{"formula": "BeB3N4", "sg": "P-43m", "xc": "r²SCAN", "magnetization M [μB/atom]": 0.00}
{"formula": "CoRuO3 (cobalt ruthenium oxide)", "sg": "P-1", "xc": "r2SCAN+U", "density [g/cc]": 6.63, "ΔE vs. competing phases [meV/atom]": 45, "density of states at the Fermi level [per eV per atom]": 0.10}
{"formula": "Ru2SiO6", "sg": "P2_1", "xc": "r²SCAN", "formation energy from the elements [eV atom⁻¹]": -1.75}
{"formula": "FeAlGe2", "sg": "R-3m", "xc": "r²SCAN", "formation energy from the elements [eV atom⁻¹]": 0.06}
{"formula": "Fe3CrMo2O12 (iron chromium molybdenum oxide)", "sg": "P-1", "xc": "r2SCAN+U", "formation energy from the elements [eV atom⁻¹]": -1.84}
{"formula": "MgBeSiO4", "sg": "Pc", "xc": "evGW0 from r2SCAN", "evGW0 direct band gap [eV]": 8.98}
{"formula": "Cu2CTe3", "sg": "P-3m1", "xc": "r2SCAN+rVV10", "volume per atom [Å^3/atom]": 24.4}
{"formula": "NaMgHf3N5 (sodium magnesium hafnium nitride)", "sg": "Cm", "xc": "r²SCAN", "shear modulus of elasticity [GPa]": 145, "elastic modulus (E) [GPa]": 347}
{"formula": "RbNdTa2O6 (rubidium neodymium tantalum oxide)", "sg": "Pmma", "xc": "r2SCAN+rVV10", "volume per atom [Å^3/atom]": 13.0}
{"formula": "Zr2GeO2", "sg": "I4/mmm", "xc": "r²SCAN", "remark": "the magnetic order is undecided", "magnetization M [μB/atom]": 0.07}
{"formula": "ZrTiO3 (zirconium titanium oxide)", "sg": "Ibca", "xc": "r2SCAN+U", "computed electronic band gap [eV]": 0.72}
{"formula": "Na8LiV4Mn3H24", "sg": "Pm-3m", "case": "(100) slab", "xc": "r2SCAN+rVV10", "surface energy per unit area [J m⁻²]": 0.62}
{"formula": "FeCrN2", "sg": "I-42d", "xc": "r²SCAN", "volume per atom [Å^3/atom]": 10.8}
{"formula": "intermetallic Mn3Pd", "sg": "P-4m2", "xc": "r2SCAN, by a search for non-collinear orders", "net magnetisation with non-collinear spins allowed [μB per formula unit]": 0.00}
{"formula": "Mn2Fe5Be6", "sg": "R-3m", "xc": "GGA-PBEsol", "maximum local magnetic moment [μ_B]": 1.78, "saturation magnetization [T]": 0.00, "magnitude of the spin polarization at the Fermi level [%]": 0.00, "energy gain of the FM state over the most stable alternative spin configuration [meV per magnetic atom]": -6}
{"formula": "A15 Ta", "case": "NSP calculation", "xc": "r²SCAN", "formation energy from the elements [eV atom⁻¹]": 0.02}